With r2SCAN+U, we obtain for CrFe3Zn2O8 (space group R-3m) an atomic volume of 10.7 A^3/atom.

With diffusion Monte Carlo on cohesion (with LDA's fixed nodes), we obtain for ScLiCs2Br6 (space group R-3m) a DMC cohesive energy of 3.60 eV per atom.

Calculations on Ba3Sb2Te6 (space group P-1) with r2SCAN+rVV10 yield a theoretical density of 5.31 g/cc, an energy relative to competing phases of 154 meV/atom and a cohesive energy of 3.54 eV per atom.

Calculations on Ga5O6 (space group P2/m) with r2SCAN yield a net magnetization of 0.00 μB per atom.

Calculations on AlMnLu (space group P4122) (double counting: fixed, kelvin: 600) with PBEsol+DMFT at 600 K with a fixed double counting, paramagnetic yield an energy gap from paramagnetic DMFT of 0.0 eV, a largest long-time local moment (z component, paramagnetic DMFT) of 2.6 Bohr magnetons and a largest unscreened (instantaneous) local moment along one axis within DMFT of 3.08 Bohr magnetons.

With r2SCAN, we obtain for NiLaCaO4 (space group P4/mmm) an atomic volume of 12.2 A^3/atom.

With PBEsol, harmonic, we obtain for Be4NbY2S (space group R-3m) (element: Be) a PBEsol rms displacement of Be along one axis at 298 K of 0.080 Å.

Calculations on Sn3Ir3Hf2Lu (space group I-4m2) with r2SCAN yield a theoretical density of 12.47 g/cc, an energy relative to competing phases of 45 meV/atom, a cohesive energy of 6.14 eV per atom and a density of states at the Fermi energy of 1.22 per eV per atom.